Formula & Symmetry & Functional & Result \\
\hline
Zn$_{3}$STe$_{2}$ & I2$_{1}$2$_{1}$2$_{1}$, No. 24 & PET-OMat-S (machine-learned potential) & shear modulus (VRH average) 26.90 GPa; Young's modulus (Voigt–Reuss–Hill average) 69.03 GPa; highest Γ-point phonon frequency of the simulation cell 255.8 cm-1; energy difference ΔE with respect to the C222 ordered configuration 3.737 meV atom⁻¹; Poisson's ratio (Voigt–Reuss–Hill average) 0.283; speed of sound (longitudinal, polycrystalline) 3.969 km/s \\
Cd$_{4}$S$_{2}$SeTe & P3m1, No. 156 & Stillinger-Weber (force field) & shear modulus (VRH average) 30.34 GPa; Young's modulus (Voigt–Reuss–Hill average) 76.45 GPa; elastic stiffness coefficient c$_{11}$ 92.94 GPa; elastic stiffness coefficient c$_{12}$ 33.19 GPa; elastic stiffness coefficient c$_{13}$ 30.75 GPa; elastic stiffness coefficient c$_{33}$ 102.7 GPa \\
VPd4Au3 & Fmmm & PET-OMat-S (machine-learned potential) & shear modulus (VRH average) 48.83 GPa; Young's modulus (Voigt–Reuss–Hill average) 132.5 GPa; Poisson's ratio (Voigt–Reuss–Hill average) 0.356; speed of sound (longitudinal, polycrystalline) 3.975 km/s; isotropic aggregate V$_{S}$ 1.878 km/s; Debye temperature Θ$_{D}$ from the average sound velocity 249.7 K \\
TaB3 & R-3m & PET-OMat-S (machine-learned potential) & shear modulus (VRH average) 132.5 GPa; Young's modulus (Voigt–Reuss–Hill average) 341.0 GPa; elastic stiffness coefficient c$_{11}$ 484.4 GPa; elastic stiffness coefficient c$_{12}$ 110.5 GPa; elastic stiffness coefficient c$_{13}$ 169.3 GPa; elastic stiffness coefficient c$_{33}$ 551.5 GPa \\
Bi$_{2}$S$_{2}$Se & R$\bar{3}$m, No. 166 & PET-OMAD-S+D3(BJ) (machine-learned potential) & shear modulus (VRH average) 23.27 GPa; Young's modulus (Voigt–Reuss–Hill average) 59.72 GPa; elastic stiffness coefficient c$_{11}$ 85.87 GPa; elastic stiffness coefficient c$_{12}$ 29.13 GPa; elastic stiffness coefficient c$_{13}$ 33.66 GPa; elastic stiffness coefficient c$_{33}$ 56.04 GPa \\
ScWNi & Imma, No. 74 & MACE-MPA-0 (machine-learned potential) & shear modulus (VRH average) 63.78 GPa; Young's modulus (Voigt–Reuss–Hill average) 167.6 GPa; Poisson's ratio (Voigt–Reuss–Hill average) 0.313; speed of sound (longitudinal, polycrystalline) 4.899 km/s; isotropic aggregate V$_{S}$ 2.554 km/s; Debye temperature Θ$_{D}$ from the average sound velocity 335.7 K \\
NaCl-type ZrS & - & MACE-MPA-0 (machine-learned potential) & shear modulus (VRH average) 40.17 GPa; Young's modulus (Voigt–Reuss–Hill average) 109.8 GPa; elastic stiffness coefficient c$_{11}$ 288.1 GPa; elastic stiffness coefficient c$_{12}$ 60.79 GPa; elastic stiffness coefficient c$_{44}$ 16.46 GPa; Poisson's ratio (Voigt–Reuss–Hill average) 0.366 \\
Ti$_{5}$Ir$_{6}$Al & Immm, No. 71 & MACE-MPA-0 (machine-learned potential) & shear modulus (VRH average) 95.21 GPa; Young's modulus (Voigt–Reuss–Hill average) 252.3 GPa; Poisson's ratio (Voigt–Reuss–Hill average) 0.325; speed of sound (longitudinal, polycrystalline) 5.253 km/s; isotropic aggregate V$_{S}$ 2.675 km/s; Debye temperature Θ$_{D}$ from the average sound velocity 363.8 K \\
Ba$_{3}$SiAlSn$_{2}$ & Imm2, No. 44 & PET-MAD-S 1.6 (machine-learned potential) & shear modulus (VRH average) 21.54 GPa; Young's modulus (Voigt–Reuss–Hill average) 53.30 GPa; Poisson's ratio (Voigt–Reuss–Hill average) 0.237; speed of sound (longitudinal, polycrystalline) 3.597 km/s; isotropic aggregate V$_{S}$ 2.111 km/s; Debye temperature Θ$_{D}$ from the average sound velocity 213.9 K \\
Cu$_{2}$Ag$_{6}$In & Immm, No. 71 & SevenNet-l3i5 (machine-learned potential) & shear modulus (VRH average) 16.61 GPa; Young's modulus (Voigt–Reuss–Hill average) 46.96 GPa; Poisson's ratio (Voigt–Reuss–Hill average) 0.414; speed of sound (longitudinal, polycrystalline) 3.437 km/s; isotropic aggregate V$_{S}$ 1.319 km/s; Debye temperature Θ$_{D}$ from the average sound velocity 172.6 K \\
Cs$_{2}$NaZnF$_{6}$ & Fm$\bar{3}$m, No. 225 & PET-MAD-S 1.6 (machine-learned potential) & shear modulus (VRH average) 18.31 GPa; Young's modulus (Voigt–Reuss–Hill average) 47.52 GPa; Poisson's ratio (Voigt–Reuss–Hill average) 0.297; speed of sound (longitudinal, polycrystalline) 3.656 km/s; isotropic aggregate V$_{S}$ 1.963 km/s; Debye temperature Θ$_{D}$ from the average sound velocity 257.1 K \\
La$_{3}$ScTi$_{5}$Ga$_{6}$ & F222, No. 22 & MACE-MPA-0 (machine-learned potential) & shear modulus (VRH average) 15.14 GPa; Young's modulus (Voigt–Reuss–Hill average) 41.92 GPa; Poisson's ratio (Voigt–Reuss–Hill average) 0.384; speed of sound (longitudinal, polycrystalline) 3.794 km/s; isotropic aggregate V$_{S}$ 1.644 km/s; Debye temperature Θ$_{D}$ from the average sound velocity 196.9 K \\